Calculated properties

Mg₂Cd₃S₅ (R-3m), (11-20)-oriented surface, 7.5-Å-thick slab by HSE (remark: doubtful: it includes the strain energy of another functional's geometry) -> surface energy γ 0.68 J/m^2
YHOSe (P21/m), (100) surface, 15.4 Å film by GGA-PBEsol -> surface energy γ 0.52 J/m^2
CaZnAsH (R-3m), (11-20) surface, 4.1 Å film by PET-OMat-S (machine-learned potential) -> surface energy γ 0.53 J/m^2
BeHgZnTe₃ (Imm2), (010)-oriented surface, 8.5-Å-thick slab by r²SCAN -> surface energy γ 0.26 J/m^2
SrYAuSe₃ (P2₁/m), (010)-oriented surface, 4.1-Å-thick slab by r2SCAN+D3(BJ) -> surface energy γ 0.70 J/m^2
IrRh (Pmmn), (110)-oriented surface, 11.0-Å-thick slab by r2SCAN+SOC -> surface energy γ 2.40 J/m^2
beta-strontium cyanamide, (10-10)-oriented surface, 5.7-Å-thick slab by r²SCAN -> surface energy γ 1.10 J/m^2
Fe2Nb2O7 (C2/m), (010) surface, 4.0 Å film by r²SCAN -> surface energy γ 0.62 J/m^2
Co₄NiCu (P3m1), (11-20)-oriented surface, 7.4-Å-thick slab by GGA-PBEsol -> surface energy γ 2.76 J/m^2
Li₂AgAsS₄ (I-42m), (100)-oriented surface, 13.9-Å-thick slab by GGA-PBEsol -> surface energy γ 0.49 J/m^2
LaCu₂Zn₄ (I4/mmm), (101)-oriented surface, 8.0-Å-thick slab by r2SCAN+D3(BJ)+SOC -> surface energy γ 1.73 J/m^2
Sc3Ru2Au (P4/mmm), (101) surface, 12.3 Å film by LDA (remark: doubtful: it includes the strain energy of another functional's geometry) -> surface energy γ 2.24 J/m^2
phi-AgIn₂ (I4/mcm), (100)-oriented surface, 10.2-Å-thick slab by HSE (remark: doubtful: it includes the strain energy of another functional's geometry) -> surface energy γ 0.66 J/m^2
Ag₂HgGeSSe₃ (Cm), (010)-oriented surface, 16.6-Å-thick slab by r2SCAN+SOC (remark: doubtful: it includes the strain energy of another functional's geometry) -> surface energy γ 0.31 J/m^2
Ba2Y2Bi2S (I4/mmm), (100) surface, 10.3 Å film by rev-vdW-DF2 (remark: doubtful: it includes the strain energy of another functional's geometry) -> surface energy γ 0.66 J/m^2
V₄Mo₅ (C2/m), (110)-oriented surface, 11.2-Å-thick slab by HSE (remark: doubtful: it includes the strain energy of another functional's geometry) -> surface energy γ 3.35 J/m^2
NiBi₄ (P4/nbm), (100)-oriented surface, 6.5-Å-thick slab by r²SCAN (remark: doubtful) -> surface energy γ 0.37 J/m^2
Mg₃Rh₂Zn₄ (C2/m), (001)-oriented surface, 7.7-Å-thick slab by GGA-PBEsol -> surface energy γ 1.02 J/m^2
Ti₂NbGe₆ (C222), (001)-oriented surface, 6.7-Å-thick slab by vdW-DF2 (remark: doubtful: it includes the strain energy of another functional's geometry) -> surface energy γ 1.02 J/m^2
Ca2Ni2Ge (C2/c), (100) surface, 8.9 Å film by SevenNet-l3i5 (machine-learned potential) -> surface energy γ 0.62 J/m^2
Mg₂Pt (I4/mcm), (101)-oriented surface, 18.9-Å-thick slab by HSE12s (remark: doubtful: it includes the strain energy of another functional's geometry) -> surface energy γ 1.19 J/m^2
In2CrTeO8 (Cmmm), (010) surface, 3.4 Å film by r²SCAN -> surface energy γ 0.92 J/m^2
Pt₂Ni (I4/mmm), (100)-oriented surface, 8.1-Å-thick slab by MACE-MPA-0 (machine-learned potential) -> surface energy γ 2.02 J/m^2
HfTiMoNi (P4mm), (110)-oriented surface, 11.2-Å-thick slab by optPBE-vdW (remark: doubtful: it includes the strain energy of another functional's geometry) -> surface energy γ 2.15 J/m^2
Rb₂PdO₂ (Immm), (010)-oriented surface, 6.1-Å-thick slab by MS0 (remark: doubtful: it includes the strain energy of another functional's geometry) -> surface energy γ 0.49 J/m^2
Ti₃Ni₃Ge₂Si (P-62m), (10-10)-oriented surface, 10.7-Å-thick slab by GGA-PBEsol -> surface energy γ 2.48 J/m^2
La₂Sc₂Bi₂P (I4/mmm), (100)-oriented surface, 4.8-Å-thick slab by PET-MAD-S 1.6 (machine-learned potential) -> surface energy γ 0.84 J/m^2
Ti₂IrO₅ (C2/m), (100)-oriented surface, 9.6-Å-thick slab by GGA-PBEsol -> surface energy γ 0.51 J/m^2
Zn₂GaNO₂ (Cmc2₁), (100)-oriented surface, 14.4-Å-thick slab by HSE -> surface energy γ 0.82 J/m^2
CeOsSi₃ (I4mm), (100)-oriented surface, 8.3-Å-thick slab by GGA-PBEsol -> surface energy γ 1.67 J/m^2
WRh₂ (Pnma), (010)-oriented surface, 4.3-Å-thick slab by GGA-PBEsol -> surface energy γ 2.82 J/m^2
MgGaAs (C2), (100) surface, 3.7 Å film by HSE -> surface energy γ 0.47 J/m^2